First-principles data

We ran HSE on Mg and Ta co-doped wurtzite GaN (33.3% and 16.7% of cation sites, respectively) (σ = 0, single SQS configuration, Ga$_{24}$Mg$_{16}$Ta$_8$N$_{48}$) (remark: the same calculation in r2SCAN+rVV10 missed its lab check) and found that its ε∞ (E ⊥ c) is 5.18 and its ion-clamped dielectric constant parallel to c is 5.41.
We ran one-shot HSE06 on r²SCAN+rVV10 orbitals and geometries on a β-Ga$_2$O$_3$ film (C2/m phase, (001) orientation, free-standing, 6 cation layers) (Miller indices referred to a 12.2 × 3.0 × 5.8 Å cell, under -2% biaxial strain, clean surfaces) (remark: not checked against measurements; the k-mesh can miss a band edge) and found that its VBM depth below the mean vacuum level of the two faces is 7.96 eV, its average electron affinity (EA) of the top and bottom surfaces is 5.29 eV and its calculated VBM–CBM gap (counting any surface states) is 2.7 eV.
When the ($\mathrm{H_{i}}$ + $\mathrm{O_{C}}$) complex in 4H-carborundum (4H polytype, +1 charge state, C site with 4 Si neighbors at 1.88–1.90 Å) is calculated with r²SCAN (remark: such values missed their lab check), the initial-state chemical shift of the carbon 1s binding energy, referenced to the perfect lattice, for the atom with the higher value of 2 distinct kinds lying 3.2 Å from the centre of the defect is 0.66 eV, the initial-state ΔBE(C 1s) vs. defect-free crystal (single atom at r = 3.4 Å from defect center) is 0.27 eV and the initial-state ΔBE(C 1s) vs. defect-free crystal (single atom at r = 3.5 Å from defect center) is 0.33 eV.
We ran HSE06 + a hydrogenic model with r²SCAN's band mass on a $\mathrm{Ti_{i}}$ center in indium(III) nitride (remark: an unsure finite-size correction; a lower state may be missing; less sure for a partly filled d or f shell; this method missed its lab check) and found that its (+/0) CTL above the VBM is 0.68 eV and its (+/0) CTL below the CBM is 0.00 eV.
We ran r²SCAN ΔSCF on r²SCAN+rVV10 geometries on a C atom (in C2H6N; bonded to 3 H and N; one of 2 alike) of reacted Sn(NMe2)4 (split into C6H18N3Sn (on Rh) and C2H6N (on Rh)) on Rh(111) (clean surface) (at a coverage of 1.01/nm²) (remark: its lab check passed, but had no case like this; other products may be lower) and found that its C 1s core-electron binding energy (CEBE) from E$_F$ on a scale anchored to one measured line is 285.25 eV.
We ran r²SCAN ΔSCF on the ($\mathrm{O_{N}}$ + $\mathrm{B_{Al}}$) complex in aluminium nitride (charge +1, atom: B with 3 N at 1.53 Å, part of the defect) (remark: such values missed their lab check, which had only other elements) and found that its B 1s core-level shift with respect to B_Al in the 0 charge state is 0.71 eV, its B 1s BE shift due to initial-state effects, relative to the B-on-Al defect at q = 0 is 0.49 eV and its final-state component of the B 1s CLS (vs. B_Al with q = 0) is 0.22 eV.
We ran B3LYP-D4/C-PCM on the second intermediate in the aqueous cleavage of the Si-O bond of Si(NH2)3-OSiH3 (a cluster model of silicon oxynitride) by water (helped by H3PO4) (3 further explicit waters, etchant at 1 mol/L, associative path; at this point: adduct) and found that its interatomic distance r(Si-O) for the bond to the departing group is 1.696 angstrom.
We ran B2GP-PLYP-D3(BJ)//ωB97X-D3(BJ) on the electron-induced breakup of a free S(OH) molecule into atomic sulfur, the OH⁺ cation and 2 outgoing electrons (remark: not checked against measurements) and found that its thermochemical threshold at 0 K is 16.11 eV.
When Sc–N bond cleavage in Sc(OH)$_2$(H$_2$O)-NHSc(OH)$_2$(H$_2$O) (a cluster model of ScN) by HCl in aqueous solution (3 additional explicit water molecules, 1 M preassociated etchant, incoming ligand binds to the metal first) is calculated with ωB97M-V/C-PCM//B3LYP-D4 (remark: this method missed its lab check; includes the metal's uptake of water; the metal may hold too few waters; forms with a further bridge, which can be much lower, were left out), the G(reactant complex) − G(separated reactants) at 25 °C is -151.1 kJ/mol, the Gibbs free energy of the first transition state (Sc-Cl bond formation) relative to the separated reactants at 25 °C is -103.3 kJ/mol, the Gibbs free energy of the intermediate (bond intact, new non-water ligand on the metal) relative to the separated reactants at 25 °C is -153.0 kJ/mol, the Gibbs free energy of TS2 (Sc–N bond cleavage with H transfer) relative to the separated reactants at 25 °C is -82.2 kJ/mol and the product-complex free energy at 25 °C, referenced to the free reactants is -172.8 kJ/mol.
We ran r²SCAN+rVV10 on an unsupported 2-cation-layer HfO$_2$ (010) slab cleaved from the monoclinic P21/c phase (pristine surface) (remark: not checked against measurements; it may have no barrier to the lower form; only metastable) and found that its average bond length in cation layer 1 from the surface (averaged over both surfaces) is 2.032 angstrom.
When HCOOH adsorbed on Ir(111) with an F precoverage of 11.6 nm⁻² (supercell area of 1.03 nm²) is calculated with rev-vdW-DF2, the q$_{Bader}$(ads) is 0.22 e, the ΔΦ$_{ads}$ is -0.94 eV and the highest unscaled harmonic adsorbate frequency ω$_{max}$ is 3031 cm⁻¹.
When Zn and Nb co-doped wurtzite GaN (25% and 12.5% of cation sites, respectively) (fully relaxed, one Ga$_{30}$Zn$_{12}$Nb$_6$N$_{48}$ SQS, uniform switching through the layered hexagonal (P6_3/mmc) structure) is calculated with HSE06 on r²SCAN+rVV10 geometries (remark: not checked against measurements), the switching barrier E$_b$ is 280.4 meV per formula unit.